Calculated properties

rhombohedral Al4Co2Ir (0001) surface (R-3m), slab thickness = 19.4 Å / TM / work function Φ: 4.57 eV
hexagonal MoWS4 (P-6m2), neutral point defect S_W, 24-atom cell, chemical potentials of the pure elements / MACE-MPA-0+D3(BJ) (machine-learned potential) / formation energy E_f: 4.94 eV
monoclinic AuSb (P21/m) / HSE06 / D(E) averaged from about 0.4 eV below to about 0.4 eV above E_F: 0.348 states/eV per atom
monoclinic TiZrHf2S8 (Pm), 2D form, layer count 1 / rev-vdW-DF2 / calculated E_g (direct): 0.619 eV
tetragonal AlGaZr4 (P4/mcc) / r2SCAN / a-axis lattice constant: 6.767 Å / c-axis lattice parameter: 5.423 Å
NbGeAs (P4/nmm), (100) surface, 8.9 Å film / r2SCAN / E_surf: 1.61 J/m²
TiNi4Cu3 (I4/mmm), (100) surface, 3.6 Å film / PBEsol / calculated electronic band gap: 0.00 eV
H2MgHgO2F2 (Pm) / r2SCAN / atomic volume: 10.5 A^3/atom
monoclinic Bi3SbSe3 (P21/m), point defect As_Bi (next to 1 Sb and 5 Se), 1/12 substitution / DSH (remark: doubtful: the cells may differ in a second way, such as a distortion that only some of them made, so their differences needn't come from the stated change) / calculated maximum bandgap in the neighbourhood of the Fermi energy: 0.783 eV / calculated highest occupied to lowest unoccupied eigenvalue gap: 0.783 eV
monoclinic Bi2BaS6 (C2/m) / HSE12 / calculated electronic band gap: 1.18 eV
orthorhombic AlPt4Sc2Ge (Amm2) / rSCAN / D(E) averaged from about 0.4 eV below to about 0.4 eV above E_F: 0.292 states/eV per atom
Sr3Zn3Ga (P-1) / HSE06 / D(E) averaged from about 0.4 eV below to about 0.4 eV above E_F: 0.544 states/eV per atom
monoclinic Co3YO6 (C2/m), point defect Ir_Co (site 1 of 2), 1/9 substitution / optB88-vdW (remark: doubtful: it includes the strain energy of another functional's geometry) / energy of substitution: 2.00 eV
orthorhombic Sn4Cu11Ni (Pmm2), neutral point defect Sn_Cu (site 1 of 6), simulation box of 32 atoms / r2SCAN / D(E) averaged from about 0.4 eV below to about 0.4 eV above E_F: 0.269 states/eV per atom
Ti4Nb4Mo7Pb (Immm), close pair / HSE06 / D(E) averaged from about 0.4 eV below to about 0.4 eV above E_F: 0.790 states/eV per atom
tetragonal BiLaO2Te (100) surface (I4mm), slab thickness = 4.0 Å / HSE03 / E_vac − E_CBM: 2.59 eV
Sc2Te3 (R-3c), (10-11) surface, 8.9 Å film / LDA / VBM depth below vacuum: 5.56 eV
orthorhombic GaIn4As2Sb3 (100) surface (Imm2), slab thickness = 8.9 Å / LDA / E_vac − E_CBM: 4.16 eV
trigonal Hf4S3Se5 (P3m1), point defect P_Se (site 4 of 5), 1/20 substitution / r2SCAN+D3(BJ) / a-axis lattice constant: 3.704 Å / c-axis lattice parameter: 24.19 Å / mean dopant–neighbour distance over the 3 closest atoms: 2.538 Å / change in cell volume per atom: -0.817 %
TiSn3SAsSe6 (Pm), middle pair / HSE06+D3(BJ) (remark: doubtful: it includes the strain energy of another functional's geometry) / pairwise interaction energy ΔE_int (positive = repulsive): -0.471 eV
tetragonal PbPd2La2 (P4/mbm), point defect Al_Pb, 1/6 substitution / GAM / D(E) averaged from about 0.4 eV below to about 0.4 eV above E_F: 0.758 states/eV per atom
tetragonal Rh4Ru (001) surface (I4/m), slab thickness = 7.5 Å / PBEsol / D(E) averaged from about 0.2 eV below to about 0.2 eV above E_F: 1.707 states/eV per atom
Al2CuO4 spinel, neutral point defect V_O, simulation box of 28 atoms / r2SCAN / average outward displacement of the defect's nearest neighbors: 0.217 Å / maximum atomic displacement in the host lattice: 0.260 Å
trigonal Cu4Ni3Co3 (P3m1), point defect Zn_Ni (next to 6 Co and 6 Ni), 16.7% Zn doping / r2SCAN / a-axis lattice constant: 2.492 Å / c-axis lattice parameter: 20.57 Å / mean dopant–neighbour distance over the 12 closest atoms: 2.546 Å / change in cell volume per atom: 1.323 %